## Zr segregant at the N-terminated Rh(111)/TiN(111) coincidence interface, most stable site, one solute atom per 1.00 nm², matched at 16:13 surface cells, rotated by 13.9°, TiN strained by -0.4% and -0.4%
r2SCAN results
remark: an idealized interface, with no sites tried inside the TiN
smallest Zr-N spacing around the Zr solute: 2.17 Å
smallest Zr-Rh spacing around the Zr solute: 2.64 Å
Bader charge of the Zr solute: 1.93 e
Voronoi polyhedral volume of the Zr solute atom: 12.9 Å3